{"formula": "Ag2SnTe3", "sg": "Cc", "xc": "DFT-r2SCAN", "lattice constant a [Å]": 7.845, "lattice constant b [Å]": 13.76, "lattice constant c [Å]": 7.876}
{"formula": "Sc2ZrCo3", "sg": "P4/mmm", "xc": "DFT-r2SCAN", "lattice constant a [Å]": 3.166, "lattice constant c [Å]": 9.509, "density [g/cm³]": 6.236, "mean distance to the nearest neighbour [Å]": 2.722, "mean distance from Zr to its 8 nearest neighbours [Å]": 2.718}
{"formula": "Ta₅Nb₂C₇", "sg": "#166", "case": "Cl at the C position (Cl_C) (site 3 of 4), 14.3% Cl doping", "xc": "DFT-r2SCAN", "density of states within about 0.4 eV of the Fermi level [states/eV per atom]": 0.303}
{"formula": "Au₆CuInSn₈", "sg": "#164", "case": "neutral Au interstitial (Auᵢ), calculated in a cell of 48 atoms", "xc": "DFT-r2SCAN", "density of states within about 0.4 eV of the Fermi level [states/eV per atom]": 0.340}
{"formula": "β-SrCN₂(112̄0) surface", "sg": "#166", "case": "thickness t = 5.9 Å", "xc": "DFT-PBEsol", "ionization potential [eV]": 3.66}
{"formula": "Zr", "sg": "#225", "case": "neutral Zr interstitial (Zrᵢ), 27-atom supercell, referenced to the pure elements", "xc": "MEAM (force field)", "formation energy [eV]": 7.16}
{"formula": "InGa₅AlAs₇", "sg": "#160", "case": "neutral vacancy on the As sublattice (V_As) (site 5 of 7), calculated in a cell of 42 atoms", "xc": "TM", "calculated gap between filled and empty levels [eV]": 0.000}
{"formula": "A15 Cr", "xc": "DFT-r2SCAN", "density of states within about 0.4 eV of the Fermi level [states/eV per atom]": 0.706}